Relaxed structures from a DFT study of the aqueous cleavage of the Si-O bond of Si(OH)3-OH by H2PO4⁻; 3 further explicit waters

They can include metastable forms and fragments. Learned potentials proposed many of the starting structures.

An intermediate (12 H, 11 O, 1 P and 1 Si atoms, charge -1, singlet), relaxed in B3LYP-D4 in a continuum of water:
25
pbc="F F F"
O -0.05 -1.238 -1.272
Si -1.315 -0.684 -0.342
O -2.839 -1.326 -0.509
O -0.974 -2.325 0.668
O -0.944 0.152 1.052
O -1.66 0.71 -1.336
P -1.249 2.242 -1.3
O -2.205 3.033 -2.137
O -1.071 2.639 0.153
O 0.176 2.304 -2.043
O 2.316 1.36 -0.756
O 1.708 0.067 1.604
O 1.482 -2.648 1.499
H 0.179 -0.638 -1.997
H -3.441 -0.74 -0.99
H -1.551 -2.457 1.437
H -0.023 -2.476 0.984
H 0.945 1.945 -1.513
H -1.016 1.138 0.91
H 2.145 0.932 0.118
H 2.938 2.079 -0.568
H 1.939 0.515 2.432
H 0.721 0.129 1.525
H 1.746 -1.698 1.578
H 2.045 -3.016 0.801
